DFT results

According to PBEsol at r2SCAN's lattice, the complex formed by substitutional In on the Hf site and substitutional Si on the Hf site in monoclinic hafnia (P21/c, #14) (C1-symmetric defect with net charge -1) has a mean separation of the defect's silicon atom from 2 neighbouring oxygen atoms of 1.660 Å.
According to HSE06 at r2SCAN's lattice, a Si interstitial in alpha-quartz silicon dioxide (P3221, #154) (C1-symmetric defect with net charge +4) (remark: further local modes may be missing) has a mean separation of the defect's silicon atom from 2 neighbouring oxygen atoms of 1.571 Å.